{"compound": "MgZnRhO4", "space_group": "No. 74", "system": "Rh-site Ir (IrRh), 1 in every 4 substituted", "method": "DFT (r2SCAN)", "DOS within ~0.4 eV of EF [states/eV per atom]": 0.336, "spin polarization near the Fermi level [%]": -62.16, "total magnetization of the cell [μ_B]": 3.995, "highest spin magnetic moment among all atomic sites [μ_B]": 0.840}
{"compound": "RuPt2Ni2Al5", "space_group": "No. 99", "system": "neutral vacant Ni site (VNi) (14-fold site), calculated in a cell of 40 atoms", "method": "DFT (PBEsol)", "DOS within ~0.4 eV of EF [states/eV per atom]": 0.398}